Computed values

Task: estimate the RPBE result for hafnium impurity at the CSL Σ5 (310)[001] symmetric tilt boundary in fcc copper (A = 0.81 nm² per solute) (remark: the same calculation in r2SCAN missed its lab check).
Answer: solute segregation energy to the lowest-energy site from a substitutional site in bulk Cu (negative if bound) -1.25 eV